Relaxed structures from a DFT study of these cases:
- a Ge dangling bond (backed by two O and one Ge) with added NH2 near the interface of GeO2 on Ge(001) (model 2)
- a Ge dangling bond (backed by two O and one Ge) near the interface of GeO2 on Ge(001) (model 2)

They can include metastable forms and reference structures, such as a clean host or a free molecule. Learned potentials proposed many of the starting structures, and made any amorphous part.

A periodic cell (Ge124H5NO64), relaxed in r2SCAN:
194
Lattice="11.3532 0 0 0 11.3532 0 -0.3471 0.6245 28.2975" pbc="T T T"
O 11.111 2.525 0.056
Ge 4.566 4.33 0.103
O 6.201 8.176 0.109
Ge 7.637 1.679 0.17
O 0.666 8.402 0.17
O 3.971 9.782 0.321
O 9.858 10.175 0.869
O 9.539 4.504 1.024
Ge 5.202 8.965 1.329
Ge 2.897 5.703 1.423
Ge 5.857 2.833 1.542
Ge 11.066 9.024 1.534
Ge 8.394 5.721 1.641
Ge 8.704 11.349 1.615
Ge 2.243 0.76 1.743
Ge 0.372 2.446 1.73
Ge 1.363 4.412 2.84
Ge 4.118 7.285 2.839
Ge 9.806 7.318 2.842
Ge 6.904 10.153 2.801
Ge 4.187 1.646 2.949
Ge 1.287 10.231 2.996
Ge 9.917 1.509 3.107
Ge 6.965 4.387 3.071
Ge 11.251 5.859 4.233
Ge 5.569 0.178 4.335
Ge 2.712 8.697 4.294
Ge 8.316 8.686 4.257
Ge 8.451 2.994 4.41
Ge 2.796 3.106 4.366
Ge 5.539 5.91 4.353
Ge 11.257 0.134 4.559
Ge 1.284 7.273 5.719
Ge 4.155 10.095 5.744
Ge 1.383 1.636 5.796
Ge 6.98 1.59 5.784
Ge 4.144 4.504 5.815
Ge 9.883 4.45 5.752
Ge 6.995 7.284 5.767
Ge 9.737 10.055 5.788
Ge 2.763 0.183 7.181
Ge 8.38 0.162 7.205
Ge -0.063 3.038 7.195
Ge 5.571 3.044 7.184
Ge 2.698 5.893 7.2
Ge 8.43 5.853 7.158
Ge 5.569 8.695 7.184
Ge 11.197 8.655 7.17
Ge 4.156 1.614 8.609
Ge 9.837 1.595 8.583
Ge 1.314 4.451 8.643
Ge 7.001 4.452 8.593
Ge 9.822 7.242 8.626
Ge 4.149 7.283 8.609
Ge 1.288 10.119 8.552
Ge 6.972 10.116 8.63
Ge 8.418 3.024 9.988
Ge 5.567 5.848 10.032
Ge 2.712 8.719 9.97
Ge 8.387 8.664 10.02
Ge -0.1 11.534 10.017
Ge 5.569 11.566 10.024
Ge 2.738 3.022 10.051
Ge -0.116 5.842 10.061
Ge 6.983 1.654 11.426
Ge 1.339 7.292 11.41
Ge 4.125 10.134 11.384
Ge 9.826 10.079 11.41
Ge 1.309 1.604 11.473
Ge 4.164 4.431 11.49
Ge 9.805 4.406 11.459
Ge 6.962 7.273 11.474
Ge 8.365 11.51 12.75
Ge -0.09 8.662 12.832
Ge 5.491 8.72 12.827
Ge -0.12 3.022 12.902
Ge 5.593 3.033 12.943
Ge 8.38 5.818 12.874
Ge 2.75 5.907 12.858
Ge 2.77 11.531 12.851
Ge 9.754 1.511 14.194
Ge 9.892 7.186 14.242
Ge 1.372 10.058 14.22
Ge 6.918 10.166 14.184
Ge 4.197 1.536 14.331
Ge 1.319 4.522 14.269
Ge 4.113 7.338 14.346
Ge 6.981 4.477 14.42
Ge 8.26 8.557 15.391
Ge -0.062 11.496 15.507
Ge 8.383 2.912 15.649
Ge 2.781 3.087 15.557
Ge -0.112 5.846 15.822
Ge 5.834 6.288 15.78
Ge 2.676 8.698 15.814
Ge 5.592 11.441 15.823
O 7.097 7.463 16.152
H 3.628 3.934 16.515
Ge 1.191 1.764 16.773
O 8.864 9.335 16.843
Ge 10.102 3.984 16.976
Ge 7.007 1.599 17.152
Ge 1.068 7.466 17.301
Ge 4.038 10.109 17.291
Ge 10.395 10.079 17.261
O 0.041 2.898 17.542
O 5.231 6.187 17.458
O 0.045 8.779 17.927
O 5.909 2.714 18.054
Ge 2.582 0.556 18.361
O 9.234 4.253 18.497
O 4.534 8.895 18.52
O 9.947 11.207 18.53
O 1.705 6.627 18.74
Ge 5.294 7.337 18.797
Ge 8.285 11.746 18.836
O 7.241 10.312 18.871
O 3.304 2.047 19.063
Ge 4.959 2.376 19.489
O 1.562 11.056 19.514
O 6.797 7.704 19.633
O 4.402 6.38 19.983
Ge 9.912 4.237 20.101
O 5.507 0.858 20.166
O 10.827 5.721 20.284
Ge 1.222 5.913 20.271
Ge 7.283 9.27 20.258
N 8.393 1.042 20.525
O 10.911 2.841 20.481
O 1.935 4.306 20.53
H 7.926 1.925 20.697
O 5.191 3.621 20.672
H 9.367 1.157 20.794
O 8.881 9.117 20.933
O 8.508 3.996 21.104
Ge 5.046 5.278 21.176
Ge 1.157 11.282 21.193
Ge 1.029 3.071 21.411
O 10.806 11.089 21.452
O 1.774 1.517 21.633
O 1.626 6.913 21.646
O 6.348 9.968 21.586
Ge 5.79 11.61 21.782
O 6.553 5.834 21.852
O 1.93 9.975 22.018
Ge 9.717 9.964 22.221
O 4.06 8.281 22.389
Ge 7.906 4.922 22.451
O 3.9 5.369 22.49
O 6.48 1.582 22.673
Ge 3.03 6.867 22.687
O 4.326 11.309 22.7
O 9.252 5.922 22.91
Ge 3.428 9.845 22.875
O 0.573 3.667 22.987
O 10.389 8.627 23.12
O 8.746 10.955 23.296
O 7.47 3.932 23.809
Ge 9.373 7.394 23.829
O 7.715 7.966 23.995
Ge 6.722 2.408 24.184
O 0.649 11.077 24.209
O 2.651 6.948 24.397
H 1.36 10.433 24.385
O 3.009 9.741 24.595
Ge 0.936 3.301 24.654
O 2.578 2.706 24.763
Ge 8.466 11.229 24.998
O 7.847 1.507 25.167
O 5.355 2.843 25.171
O 10.265 7.107 25.286
O -0.126 2.135 25.411
O 0.719 4.829 25.436
O 5.128 8.124 25.381
Ge 3.376 8.204 25.39
Ge 6.835 8.497 25.416
O 7.157 10.214 25.59
Ge 0.127 11.777 25.712
Ge 3.822 2.749 25.979
O 9.867 11.14 26.048
Ge 10.775 5.713 26.181
O 9.367 4.721 26.518
O 7.545 7.557 26.708
O 2.542 8.148 26.905
O 3.856 1.299 26.973
O 3.488 4.133 27.005
O 1.272 11.362 26.974
H 6.619 1.805 27.203
O 5.338 6.099 27.644
O 0.136 6.382 27.619
Ge 9.164 3.878 28.049
Ge 2.677 11.79 27.973
Ge 1.311 7.613 28.071
Ge 6.607 7.222 28.151

A periodic cell (Ge124H5NO64), relaxed in r2SCAN:
194
Lattice="11.3532 0 0 0 11.3532 0 -0.3471 0.6245 28.2975" pbc="T T T"
O 11.107 2.511 0.058
Ge 4.561 4.317 0.106
O 6.197 8.162 0.111
Ge 7.633 1.665 0.172
O 0.662 8.388 0.172
O 3.967 9.769 0.323
O 9.853 10.161 0.871
O 9.535 4.49 1.026
Ge 5.198 8.951 1.331
Ge 2.893 5.69 1.425
Ge 5.852 2.82 1.544
Ge 11.062 9.01 1.536
Ge 8.39 5.707 1.642
Ge 8.699 11.335 1.618
Ge 2.238 0.746 1.745
Ge 0.368 2.432 1.733
Ge 1.359 4.398 2.842
Ge 4.114 7.272 2.841
Ge 9.802 7.304 2.844
Ge 6.899 10.14 2.804
Ge 4.183 1.632 2.951
Ge 1.283 10.217 2.998
Ge 9.913 1.496 3.109
Ge 6.96 4.373 3.073
Ge 11.247 5.845 4.235
Ge 5.565 0.165 4.338
Ge 2.707 8.683 4.296
Ge 8.311 8.672 4.259
Ge 8.447 2.98 4.412
Ge 2.792 3.092 4.369
Ge 5.535 5.896 4.355
Ge 11.253 0.12 4.561
Ge 1.279 7.26 5.721
Ge 4.151 10.081 5.746
Ge 1.378 1.623 5.798
Ge 6.976 1.576 5.786
Ge 9.878 4.436 5.754
Ge 4.139 4.49 5.817
Ge 6.99 7.27 5.769
Ge 9.732 10.041 5.79
Ge 2.758 0.17 7.184
Ge -0.068 3.025 7.197
Ge 5.566 3.03 7.186
Ge 8.426 5.839 7.16
Ge 2.694 5.879 7.202
Ge 11.193 8.641 7.172
Ge 5.565 8.681 7.187
Ge 8.376 11.501 7.207
Ge 4.152 1.6 8.611
Ge 9.832 1.582 8.585
Ge 1.31 4.438 8.646
Ge 6.997 4.439 8.595
Ge 9.818 7.228 8.629
Ge 4.144 7.27 8.611
Ge 1.283 10.106 8.554
Ge 6.968 10.103 8.632
Ge 8.414 3.01 9.99
Ge 5.563 5.835 10.034
Ge 2.707 8.705 9.972
Ge 8.382 8.651 10.022
Ge -0.104 11.52 10.019
Ge 5.565 11.552 10.026
Ge 2.734 3.009 10.053
Ge -0.12 5.828 10.063
Ge 6.978 1.64 11.428
Ge 1.334 7.279 11.412
Ge 4.119 10.121 11.385
Ge 9.822 10.065 11.412
Ge 1.304 1.59 11.475
Ge 4.16 4.417 11.493
Ge 9.801 4.393 11.461
Ge 6.958 7.26 11.477
Ge -0.095 8.649 12.834
Ge 5.484 8.706 12.828
Ge 8.36 11.496 12.752
Ge -0.125 3.008 12.904
Ge 5.589 3.02 12.945
Ge 8.376 5.805 12.877
Ge 2.746 5.894 12.861
Ge 2.766 11.518 12.853
Ge 9.749 1.497 14.196
Ge 9.888 7.172 14.245
Ge 1.367 10.045 14.223
Ge 6.911 10.152 14.184
Ge 4.192 1.523 14.333
Ge 1.314 4.508 14.27
Ge 4.109 7.325 14.349
Ge 6.976 4.464 14.422
Ge 8.254 8.544 15.391
Ge -0.066 11.484 15.51
Ge 2.778 3.074 15.559
Ge 8.378 2.897 15.651
Ge -0.116 5.832 15.823
Ge 5.83 6.276 15.783
Ge 2.671 8.685 15.817
Ge 5.587 11.427 15.825
O 7.093 7.449 16.156
H 3.623 3.922 16.517
Ge 1.188 1.751 16.776
O 8.855 9.333 16.839
Ge 10.097 3.97 16.978
Ge 7.003 1.585 17.154
Ge 1.062 7.452 17.302
Ge 4.034 10.096 17.293
Ge 10.39 10.068 17.262
O 0.037 2.885 17.544
O 5.227 6.174 17.461
O 0.033 8.761 17.927
O 5.905 2.699 18.056
Ge 2.578 0.542 18.363
O 9.228 4.239 18.499
O 4.53 8.882 18.522
O 9.942 11.194 18.534
O 1.699 6.615 18.743
Ge 5.289 7.324 18.801
Ge 8.28 11.732 18.839
O 7.237 10.298 18.875
O 3.3 2.034 19.066
Ge 4.955 2.362 19.492
O 1.557 11.042 19.515
O 6.792 7.691 19.637
O 4.397 6.366 19.985
Ge 9.905 4.224 20.103
O 5.502 0.845 20.17
O 10.821 5.708 20.285
Ge 1.216 5.9 20.273
Ge 7.278 9.257 20.262
N 8.387 1.03 20.528
O 10.904 2.828 20.484
O 1.929 4.293 20.531
H 7.921 1.913 20.699
O 5.187 3.608 20.674
H 9.361 1.145 20.796
O 8.876 9.103 20.938
O 8.501 3.985 21.105
Ge 5.04 5.264 21.179
Ge 1.152 11.269 21.195
Ge 1.023 3.057 21.413
O 10.801 11.076 21.454
O 1.769 1.504 21.635
O 1.619 6.898 21.649
O 6.343 9.955 21.59
Ge 5.785 11.596 21.785
O 6.546 5.82 21.858
O 1.925 9.961 22.02
Ge 9.713 9.951 22.225
O 4.054 8.267 22.39
Ge 7.901 4.909 22.454
O 3.893 5.355 22.491
O 6.474 1.569 22.676
Ge 3.024 6.853 22.689
O 4.321 11.295 22.702
O 9.248 5.909 22.912
Ge 3.423 9.831 22.877
O 0.568 3.653 22.989
O 10.384 8.614 23.123
O 8.742 10.942 23.299
O 7.467 3.918 23.812
Ge 9.368 7.381 23.832
O 7.71 7.954 23.997
Ge 6.717 2.395 24.187
O 0.645 11.065 24.211
O 2.646 6.934 24.399
H 1.356 10.421 24.388
O 3.003 9.727 24.597
Ge 0.932 3.288 24.656
O 2.574 2.693 24.765
Ge 8.461 11.216 25.001
O 7.842 1.494 25.17
O 5.35 2.833 25.173
O 10.26 7.094 25.289
O -0.129 2.123 25.415
O 0.714 4.816 25.437
O 5.123 8.111 25.382
Ge 3.371 8.19 25.392
Ge 6.83 8.483 25.419
O 7.152 10.201 25.593
Ge 0.123 11.764 25.715
Ge 3.817 2.736 25.981
O 9.863 11.127 26.05
Ge 10.771 5.699 26.183
O 9.363 4.707 26.52
O 7.54 7.543 26.71
O 2.538 8.134 26.908
O 3.852 1.287 26.975
O 3.483 4.12 27.008
O 1.269 11.348 26.976
H 6.614 1.791 27.206
O 5.333 6.085 27.646
O 0.133 6.368 27.621
Ge 2.673 11.776 27.975
Ge 9.16 3.864 28.051
Ge 1.307 7.599 28.074
Ge 6.602 7.208 28.153

A periodic cell (Ge124H5NO64), relaxed in HSE06:
194
Lattice="11.3532 0 0 0 11.3532 0 -0.3471 0.6245 28.2975" pbc="T T T"
O 11.118 2.525 0.09
Ge 4.58 4.332 0.117
Ge 7.653 1.687 0.19
O 6.224 8.179 0.156
O 0.671 8.38 0.201
O 3.994 9.809 0.354
O 9.851 10.164 0.897
O 9.544 4.514 1.041
Ge 2.903 5.704 1.42
Ge 5.211 8.971 1.352
Ge 11.067 9.022 1.547
Ge 5.867 2.836 1.557
Ge 8.707 11.347 1.63
Ge 8.403 5.728 1.653
Ge 2.251 0.762 1.767
Ge 0.382 2.445 1.757
Ge 1.372 4.417 2.849
Ge 4.115 7.289 2.847
Ge 6.905 10.159 2.819
Ge 9.81 7.323 2.859
Ge 4.196 1.652 2.964
Ge 1.286 10.231 3.009
Ge 9.92 1.508 3.123
Ge 6.97 4.395 3.082
Ge 11.257 5.862 4.241
Ge 2.711 8.698 4.303
Ge 8.317 8.692 4.268
Ge 5.573 0.183 4.35
Ge 8.454 2.997 4.418
Ge 2.803 3.111 4.373
Ge 5.539 5.916 4.359
Ge 11.261 0.133 4.573
Ge 1.286 7.274 5.728
Ge 4.157 10.095 5.75
Ge 1.388 1.64 5.799
Ge 6.985 1.594 5.794
Ge 4.149 4.509 5.822
Ge 9.888 4.452 5.756
Ge 6.997 7.286 5.773
Ge 9.737 10.055 5.798
Ge 2.766 0.184 7.184
Ge 8.383 0.164 7.211
Ge -0.059 3.039 7.197
Ge 5.573 3.047 7.188
Ge 2.7 5.894 7.206
Ge 8.433 5.854 7.16
Ge 5.572 8.696 7.188
Ge 11.198 8.655 7.175
Ge 4.158 1.615 8.61
Ge 9.841 1.597 8.584
Ge 1.317 4.451 8.645
Ge 7.005 4.454 8.594
Ge 9.823 7.241 8.629
Ge 4.152 7.284 8.61
Ge 1.288 10.121 8.552
Ge 6.973 10.117 8.633
Ge 8.421 3.024 9.986
Ge 5.57 5.848 10.03
Ge 2.713 8.72 9.965
Ge 8.387 8.663 10.02
Ge -0.098 11.535 10.016
Ge 5.57 11.566 10.023
Ge 2.739 3.021 10.05
Ge -0.114 5.841 10.06
Ge 6.984 1.655 11.422
Ge 1.344 7.291 11.403
Ge 4.124 10.134 11.378
Ge 9.828 10.079 11.405
Ge 1.31 1.603 11.471
Ge 4.167 4.429 11.486
Ge 9.807 4.406 11.456
Ge 6.962 7.272 11.473
Ge 8.364 11.509 12.744
Ge -0.086 8.662 12.819
Ge 5.485 8.717 12.82
Ge 2.772 11.53 12.845
Ge -0.12 3.021 12.897
Ge 5.593 3.031 12.937
Ge 8.38 5.816 12.869
Ge 2.754 5.905 12.852
Ge 9.754 1.511 14.186
Ge 9.897 7.187 14.224
Ge 1.373 10.055 14.209
Ge 6.912 10.163 14.172
Ge 4.198 1.534 14.323
Ge 1.321 4.52 14.259
Ge 4.113 7.334 14.342
Ge 6.978 4.473 14.411
Ge 8.26 8.554 15.368
Ge 2.782 3.084 15.549
Ge -0.062 11.494 15.493
Ge 8.382 2.91 15.643
Ge -0.112 5.846 15.801
Ge 5.842 6.284 15.766
Ge 2.666 8.69 15.804
Ge 5.59 11.44 15.812
O 7.124 7.434 16.113
H 3.629 3.933 16.507
Ge 1.187 1.762 16.761
O 8.858 9.352 16.804
Ge 10.104 3.989 16.96
Ge 7.005 1.596 17.147
Ge 10.385 10.079 17.239
Ge 1.054 7.461 17.291
Ge 4.031 10.107 17.268
O 5.258 6.194 17.444
O 0.038 2.901 17.512
O 0.024 8.772 17.89
O 5.909 2.705 18.046
Ge 2.576 0.544 18.344
O 9.253 4.295 18.477
O 4.549 8.888 18.475
O 9.937 11.216 18.494
O 1.661 6.621 18.736
Ge 5.301 7.339 18.782
Ge 8.284 11.744 18.83
O 7.252 10.31 18.873
O 3.315 2.022 19.035
Ge 4.955 2.374 19.473
O 1.577 11.038 19.505
O 6.79 7.715 19.628
O 4.412 6.383 19.96
Ge 9.888 4.264 20.091
O 5.516 0.876 20.168
O 10.804 5.737 20.305
Ge 1.192 5.926 20.274
Ge 7.282 9.272 20.256
N 8.402 1.047 20.509
O 10.879 2.873 20.48
O 1.89 4.319 20.541
O 5.156 3.63 20.642
H 7.941 1.931 20.682
H 9.374 1.151 20.78
O 8.872 9.123 20.937
O 8.478 4.019 21.075
Ge 5.027 5.279 21.157
Ge 1.147 11.275 21.171
Ge 0.995 3.073 21.407
O 10.805 11.072 21.452
O 1.738 1.519 21.589
O 1.621 6.921 21.639
O 6.349 9.98 21.57
Ge 5.779 11.61 21.772
O 6.526 5.814 21.852
O 1.918 9.988 22.017
Ge 9.717 9.953 22.223
Ge 7.884 4.914 22.44
O 4.038 8.287 22.382
O 3.88 5.381 22.462
O 6.472 1.551 22.691
Ge 3.019 6.873 22.679
O 4.31 11.302 22.665
O 9.219 5.914 22.908
Ge 3.413 9.847 22.864
O 0.554 3.622 22.996
O 10.366 8.603 23.109
O 8.771 10.937 23.315
O 7.458 3.911 23.786
Ge 9.355 7.379 23.825
O 7.704 7.951 24.011
Ge 6.72 2.394 24.184
O 0.672 11.054 24.261
O 2.666 6.955 24.39
H 1.408 10.444 24.438
O 3.02 9.738 24.584
Ge 0.939 3.293 24.659
O 2.587 2.735 24.772
Ge 8.472 11.226 25.005
O 7.843 1.495 25.162
O 5.355 2.815 25.169
O 10.239 7.083 25.278
O -0.092 2.124 25.439
O 0.699 4.824 25.416
O 5.125 8.14 25.401
Ge 3.378 8.208 25.386
Ge 6.833 8.495 25.425
O 7.173 10.203 25.589
Ge 0.135 11.769 25.744
Ge 3.829 2.755 25.984
O 9.869 11.148 26.054
Ge 10.774 5.709 26.178
O 9.383 4.714 26.549
O 7.536 7.568 26.722
O 2.533 8.157 26.893
O 3.834 1.313 26.98
O 3.527 4.136 27.013
O 1.268 11.373 27.018
H 6.644 1.824 27.212
O 0.155 6.388 27.594
O 5.35 6.11 27.686
Ge 2.684 11.794 27.994
Ge 9.182 3.884 28.08
Ge 1.317 7.613 28.064
Ge 6.618 7.232 28.17
